DFT results

| Formula | Symmetry | System | Method | Remark | Result |
|---|---|---|---|---|---|
| Ca4Pd2N(100) slab | I4/mmm, no. 139 | 7.0 Å thick layer | HSE03 | - | workfunction 2.75 eV |
| MgScAu2(110) slab | Fm-3m, no. 225 | 7.0 Å thick layer | r2SCAN+SOC | doubtful: it includes the strain energy of another functional's geometry | surface energy γ 1.12 J m-2 |
| SrAgVTe3 | P21/m, no. 11 | neutral vanadium antisite on the Ag site, 24-atom supercell | HSE06 hybrid DFT | - | mean density of states in a window of roughly ±0.4 eV centred on E_F 0.033 states/eV per atom; spin polarisation near the Fermi level 88.25 %; total spin magnetic moment of the cell 12 Bohr magnetons; largest local magnetic moment (spin contribution) 2.700 Bohr magnetons |
| Pt3In2 | P63/mmc, no. 194 | Fe_In (site 3 of 3), substituted fraction x = 1/16 | HSE06 hybrid DFT | - | mean density of states in a window of roughly ±0.4 eV centred on E_F 0.174 states/eV per atom; spin polarisation near the Fermi level -4.96 %; total spin magnetic moment of the cell 4.586 Bohr magnetons; largest local magnetic moment (spin contribution) 3.913 Bohr magnetons |